First-principles data

| crystal | system | method | remark | harmonic vibrational frequency (intensity-weighted average) [cm-1] | vibrational wavenumber in the harmonic approximation with hydrogen exchanged for deuterium [cm-1] |
|---|---|---|---|---|---|
| α-cristobalite SiO<sub>2</sub>(101) surface with 4.9 single silanol groups per nm² | band of the skeletal bend at O bonded to C and Hf (mixed with the skeletal bend at Hf bonded to five O; rock of CH3 bonded to C; 2 modes per cell) at the reacting site after the step O-H* + Hf(OEt)4 → O-Hf(OEt)3* + EtOH, 1.6 nm² cell | r²SCAN+rVV10 | such values missed their lab check in r2SCAN+rVV10; the product may have lower forms | 437 | 396 |